Computed values

* HZO [Pc, monoclinic], Ta-H pair (Ta_Hf–H_i), net spin 0 μB at charge -2 and 1 μB at charge -3: HSE06 hybrid DFT (remark: such energies were too low in their lab check) vertical optical ionization energy, electron to the conduction band, initial charge state -3 1.26 eV
* AlTi2N [P6_3/mmc, hexagonal], B bound to the N vacancy, B next to 6 Ti, including the vacancy's formation, B taken from α-rhombohedral B, removed N referred to the pure element: RPBE on rescaled r2SCAN geometries (remark: not checked against measurements) solution energy without ZPE correction 2.28 eV
* homogeneous gas reaction in which Ga(C2H5)3 and Ga(CH3)3 swap ligands to yield Ga(C2H5)2(CH3) and Ga(C2H5)(CH3)2: ωB97X-D3(BJ) ΔSr(T = 298 K, P = 1 bar) 22.7 J/(mol K), zero-point vibrational energy contribution to the heat of reaction 0.1 kJ mol⁻¹
* boron nitride, boron recoil atom, hexagonal BN structure, bonded to 3 N, 192-atom cell at 0 K, at r2SCAN+rVV10's lattice, kicked along [0.37 -1 0.63 0.62], 58° from pointing at a bonded neighbour, on a line that passes 0.6 Å from the N atom 4.1 Å ahead, one trajectory after a recoil of 39.1 eV: r2SCAN meta-GGA (remark: not checked against measurements) trajectory's peak potential energy above that of the defect-free crystal 31.19 eV
* [Hf(C2H5NO2)(OH)2(H2O)3]²⁺ + C2H5NO2 ⇌ [Hf(C2H4NO2)(C2H5NO2)(OH)(H2O)3]²⁺ + H2O in water, ligand, in any protonation state: glycinate: LC-ωPBE-D3(BJ)/SMD//B3LYP-D4 with no outer waters (remark: not checked against measurements, and ωB97M-V/SMD's mean absolute error on binding constants is 9.3 log units) log10(Keq) at T = 25 °C 4.3
* cubic yttrium oxide, Hf-Zr pair (HfY–ZrY), charge 0, on the Y site with 6 O at 2.25 to 2.33 Å: r2SCAN meta-GGA net atomic charge from Bader analysis for one O atom 3.9 Å from the center of the defect -1.43 e, net atomic charge from Bader analysis for one O atom 4.2 Å from the center of the defect -1.43 e, net atomic charge from Bader analysis for one O atom 4.3 Å from the center of the defect -1.45 e, net atomic charge from Bader analysis for one Y atom 4.9 Å from the center of the defect 2.21 e, net atomic charge from Bader analysis for one Y atom 5.0 Å from the center of the defect 2.20 e
* bare zinc-blende ZnS(110), Hf atom (bonded to 4 Cl, and to 2 S and Zn of the surface) of intact adsorbed HfCl4, coverage 0.82 per nm²: PBEsol ΔSCF on r2SCAN+rVV10 geometries (remark: not checked against measurements; less sure, as electrons probably drifted into a level that the hole pulls down; less sure for a transition metal in a compound) XPS chemical shift of Hf 4f7/2 vs. Hf bonded to 4 Cl in HfCl4(g) -1.56 eV
* NH2- and NH-covered beta-phase Si3N4(0001) (6.0 and 6.0 per nm², respectively), C atom (in a molecule with no bond to the surface; bonded to H, C and 2 Co) of intact adsorbed dicobalt hexacarbonyl tert-butylacetylene, coverage 0.67 per nm²: PBEsol ΔSCF on r2SCAN+rVV10 geometries (remark: not checked against measurements; less sure, as electrons probably drifted into a level that the hole pulls down) core-level C 1s binding-energy shift (relative to C bonded to H, C and 2 Co in gaseous CCTBA) -1.20 eV
* diffusion of the interstitial F along the Σ5 (310)[001] symmetric tilt grain boundary in CsCl-type NiAl: DFT (PBEsol) (remark: not checked against measurements; a path might leave an antisite behind) migration energy along [1-30] 1.39 eV, lowest-direction migration energy relative to bulk 0.46 eV, migration barrier in the easiest direction minus the bulk's, plus the segregation energy -1.72 eV
* amorphous InGaO_x (In/Ga = 2/1), In atom (bonded to 6 O; 3.38 Å from the defect) at an O vacancy holding one H (charge +1; as H on metal; the missing O was bonded to 2 In and 1 Ga; nearest metals Ga at 1.9 Å, In at 2.3 Å, In at 2.6 Å, In at 3.2 Å and In at 3.4 Å): HSE06 on r2SCAN geometries (remark: such values missed their lab check, which had only other elements; a learned potential made the glass) quadrupole coupling constant C_Q of ¹¹⁵In -211 MHz
* clean Ru(0001), band of the skeletal bend at CH bonded to two C and Ru (mixed with the bend of CH bonded to two C and Ru; the 2nd highest in wavenumber of 4 such; one mode per cell) at the reacting site after the step RuCp2 → C10H9Ru* + H* (RuCp2 dissociates at a C-H bond of a ring), 1.0 nm² cell: DFT (PBEsol) (remark: such values missed their lab check in r2SCAN+rVV10; the product may have lower forms) harmonic frequency 774 cm^-1
* wurtzite aluminum nitride [P6_3mc, hexagonal], Sc-Y pair (ScAl–YAl), charge -1, spin 1/2, about C1 symmetry, nucleus: Sc with 4 N at 2.04 to 2.11 Å, part of the defect and with the most spin: DD-PBE0 on HSE06 geometries Voronoi atomic spin population ρ 0.341 electrons
* Se-site-doped 2H-WSe2 (P63/mmc) with an atomic ratio Si/(Se + Si) of 2.08% (6.7×10²⁰ cm⁻³), bulk layered crystal, periodic array of neutral dopants, at the undoped r2SCAN+rVV10 lattice, no spin-orbit coupling: r2SCAN on r2SCAN+rVV10 geometries (remark: not checked against measurements) theoretical mean energy of the in-gap impurity band above the valence band maximum 0.72 eV, theoretical lower edge of the in-gap impurity band relative to the VBM 0.66 eV, theoretical maximum energy of the in-gap impurity band (IB), referenced to Ev 0.85 eV, occupied fraction of the impurity-derived gap states 0.0 %, fraction of the in-gap impurity band localized on Si 26 %, weight on the first coordination shell of Si of the impurity band (IB) within the bandgap 24 %
* zinc-blende GaP [F-43m], O on P's site next to Te on P's site, charge +1, spin 1/2, about C1 symmetry, nucleus: Ga with 4 P at 2.36 Å, 3.87 Å from the atom with the most spin, the higher in isotropic coupling's size of 2 such: HSE06 hybrid DFT (remark: this charge is never the stable one; the isotropic part lacks core polarization) isotropic hyperfine parameter a(⁶⁹Ga) 110 MHz, dipolar hyperfine coupling T(⁶⁹Ga) (A∥ = A_iso + 2T) 5.16 MHz
* ZnEt2 adsorbed on bare amorphous Al2O3, coverage 0.90 per nm², reacted: split into ZnC2H5 (on O) and C2H5 (on Al), 1 Zn-C bond opened: ωB97M-V//r2SCAN+rVV10 (remark: not checked against measurements; one small patch, and a learned potential made the glass; other products may be lower) reactive adsorption energy from the gas (negative if exothermic) -1.95 eV
* NH2O⁻-induced Si–C bond scission in Si(OH)F2–CH3 (low-k OSG cluster model) in aqueous solution, 3 further explicit waters, etchant at 1 mol/L, associative path: r2SCAN-D4/SMD//B3LYP-D4 (remark: this method missed its lab check) Gibbs free energy barrier at 25 °C (largest rise from the reactants or any preceding minimum, including off-path minima) 108.4 kJ mol⁻¹, common logarithm of the transition-state theory (TST) rate per bond per second in 1 molar etchant at 25 °C -6.2
* osmium [P6_3/mmc, hexagonal], Sc diffusing by the vacancy mechanism, on Os's site, paired with a vacancy of Os: optB86b-vdW on r2SCAN geometries (remark: the same calculation in r2SCAN missed its lab check on differences between solutes) Ea for diffusion, equilibrium cv 5.98 eV, extrinsic diffusion activation energy (fixed vacancy concentration) 2.67 eV
* reaction AlH3(N(CH3)3)* → AlH2(N(CH3)3)* + H* on Al-terminated Al3Ta(110) precovered with 17.2 Al per nm², 1.4 nm² cell: optB88-vdW//rev-vdW-DF2 (remark: the same calculation in rev-vdW-DF2 missed its lab check on clean surfaces' barriers) activation energy (Ea) relative to the adsorbed reactant state 0.31 eV, transition-state energy relative to the gas-phase reactant -0.43 eV
* N2O adsorbed on (CH3)3CN-precovered Mo(110) with 2.9 (CH3)3CN per nm², 1.75 nm² cell: optB88-vdW//rev-vdW-DF2 (remark: the same calculation in rev-vdW-DF2 missed its lab check on clean surfaces; an adsorbed state may be short-lived; it may split as it lands) binding energy to the surface (negative if bound) -2.43 eV
* a shorted capacitor of polar (Pca21) Hf0.5Zr0.5O2 (111) between Rh(111) electrodes, 6 cation planes thick, ordered alloy, fcc Rh strained to fit the film, abrupt single-domain model, polarization counted from cubic fluorite, with 1/2 O removed and 1/2 N added for each outermost cation at its top interface, polarized away from the top interface, at the interface that the polarization points away from: r2SCAN+rVV10 (remark: not checked against measurements) number of contacts from film N to electrode Rh, normalized by interface area 13.3 per nm², d_min(N_film–Rh_electrode) 1.99 angstrom, mean contact distance d(N_film–Rh_electrode) 2.04 angstrom, number of contacts from film O to electrode Rh, normalized by interface area 4.4 per nm², d_min(O_film–Rh_electrode) 2.17 angstrom, mean contact distance d(O_film–Rh_electrode) 2.25 angstrom
* amorphous InGaO_x (In/Ga = 1/2), O atom (bonded to 1 In and 2 Ga; 2.58 Å from the defect) at interstitial H (charge -1; as H on metal; nearest metals In at 1.8 Å, In at 1.9 Å, Ga at 2.6 Å, Ga at 3.0 Å and Ga at 3.1 Å): r2SCAN meta-GGA (remark: such values missed their lab check; a learned potential made the glass; usually not the lowest form at this charge; includes a lasting rearrangement of the glass) ¹⁷O QCC (C_Q) 5.04 MHz, EFG asymmetry parameter η 0.34
* SiH3SiH2 adsorbed on Ir(111) precovered with 2.5 Me-amd per nm², 1.61 nm² cell, Me-amd: N,N'-dimethylacetamidinate: optB88-vdW//rev-vdW-DF2 (remark: the same calculation in rev-vdW-DF2 missed its lab check on clean surfaces; a bond is so stretched that an adsorbate may be little more than its pieces) formation energy with SiH4(g) and H2(g) as reference states -1.91 eV
* atomic Si adsorbed on Si-terminated MnP-type RhSi(011) (axes b < a < c) precovered with 13.9 F per nm², 1.58 nm² cell: rev-vdW-DF2 (remark: the surface itself rearranges; the layer rearranges into a lower form than its reference; the layer has a lower arrangement that the search missed; the search may have missed a lower arrangement of the layer; may include a further rebuilding of the surface; the layer is metastable) closest Si(ads)–Rh(surf) contact 2.33 angstrom, shortest adsorbate-surface Si-Si bond length 2.45 angstrom
* a-InGaZnO4 (low density, 4.75 g/cc), O atom (neighbours Ga at 2.01 Å (which has 4 O), Zn at 2.05 Å (4 O), Zn at 2.06 Å (4 O), In at 2.23 Å (6 O); 2.28 Å from the defect) at an O vacancy (charge +2; the missing O was bonded to 2 Ga and 2 Zn; nearest metals Ga at 1.7 Å, Zn at 2.1 Å, Ga at 2.5 Å, Zn at 2.7 Å and Ga at 3.1 Å), 1 eV broadening, energy scale calibrated to ZnO's measured peak: r2SCAN with a full core hole (remark: such values missed their lab check; a learned potential made the glass; includes a lasting rearrangement of the glass) O K-edge absorption onset at a cross section of 0.25 Mb 531.86 eV, absorption-weighted mean photon energy ⟨E⟩ at the O K edge from 528 to 548 eV 538.07 eV, O K-edge XANES peak energy (peak 1 of 2) 533.1 eV, energy of the 2nd of 2 maxima in the oxygen K-edge X-ray absorption spectrum 536.0 eV
* amorphous mixed oxide of indium, gallium and zinc in the atomic proportions 1:3:6, Ga atom (with a share of the trapped electrons; neighbours O at 1.88, 1.90 and 1.90 Å; nearest metal Ga at 2.39 Å; 1.27 Å from the defect) at an O vacancy with one H 3.7 Å away (charge -1; as H on metal; the missing O was bonded to 1 Ga and 3 Zn; the metals nearest to the vacant site are Ga at 1.3 Å, Ga at 1.7 Å, Zn at 2.3 Å, Zn at 3.3 Å and Zn at 3.4 Å): LAK on r2SCAN geometries (remark: such values missed their lab check; a learned potential made the glass; metals trap two of the electrons, and in HSE06 such forms are almost never as stable as charge +1) NQCC C_Q for Ga-71 -20.9 MHz, EFG asymmetry parameter η 0.49
* the first intermediate in the aqueous cleavage of the Ge-Ge bond of GeH2(GeH3)-GeH3 (a cluster model of germanium) by F⁻, 6 further explicit waters, etchant at 1 mol/L, direct path with no adduct; at this point: with the bond broken and a new group on the center: B3LYP-D4/C-PCM Ge–Ge(leaving group) distance 3.552 angstrom, length of the new Ge-F bond 1.894 angstrom, new bond–leaving group bond angle 161 degrees
* amorphous GeSe2, reaction Se-Se + CH3OH → Se-OCH3 + H-Se of one molecule with one Se-Se bond, at one 2.34 Å bond picked as typical, with the attacked Se bonded to 1 Se and 1 Ge, and the leaving Se to 1 Se and 1 Ge at an angle of 98° to the bond: PBE0-D3(BJ) on r2SCAN+rVV10 geometries (remark: a learned potential made the glass) theoretical Γ-point band gap of the cell before the molecule is introduced 2.58 eV, theoretical supercell band gap at Γ with the unreacted molecule nearby 2.58 eV, theoretical Γ-point band gap of the cell at the transition state 2.48 eV, theoretical product-state energy gap of the cell at the Gamma point 2.60 eV
* Ni substituting for Si at the (112)[1-10] symmetric tilt grain boundary in C11b WSi2, one solute atom per 0.82 nm²: DFT (PBEsol) (remark: not checked against measurements) ΔW_sep per solute atom (Rice-Wang), solute at the most stable site of either fracture surface, negative for embrittlement 0.71 eV
* ZnEt2 adsorbed on bare monoclinic WO3(001), coverage 0.92 per nm², intact: rev-vdW-DF2//r2SCAN+rVV10 (remark: not checked against measurements; the gap nearly closes, so it's sensitive to the cell and method; at best metastable, as a reacted form is lower in r2SCAN+rVV10) ΔE_ads (negative means binding) -0.78 eV
* anatase TiO2 with 1 Y for Ti and 1 P for Ti in 16 formula units, lowest arrangement found, stress-free, space group Pm, the ideal anatase cell's axes a ≤ b, single domain at 0 K and fixed strain: DFT-LDA (remark: the same calculation in r2SCAN+rVV10 missed its lab check; the cell is polar, so this may be a frozen ferroelectric's response) smallest eigenvalue of the static dielectric tensor 22.5, principal static dielectric constant ε2 (ε1 ≤ ε2 ≤ ε3) 49.3, largest principal zero-frequency dielectric constant 59.1
* zirconium diboride [P6/mmm, hexagonal], Nb diffusing by the vacancy mechanism, on Zr's site, paired with a vacancy of Zr: optB86b-vdW on r2SCAN geometries (remark: not checked against measurements; activation energies built on it missed their lab check) migration barrier within the (001) plane 6.65 eV, upper limit on the migration energy for diffusion in all three dimensions 8.35 eV, highest saddle-point energy for solute jumps, relative to the most stable solute–vacancy pair 6.65 eV
* zinc-blende GaSb [F-43m], Mn on Ga's site, in its lowest form at each charge: DD-r2SCAN (remark: not checked against measurements) principal value of the isotropic elastic dipole tensor, P, for q = -1 and EF = E_VBM (positive = expansive) 1.4 eV